First-principles data

[r²SCAN+rVV10 shifted to the HSE06 gap] KTlCdGeTe4 (I222): zero-frequency electronic refractive index = 3.07, electronic contribution to the dielectric constant = 9.42, index of refraction at 589 nm = 3.75, Δn (long-wavelength limit) = 0.258, double refraction for 589 nm light = 0.611, energy at which direct absorption first reaches 1 per micrometre = 1.68 eV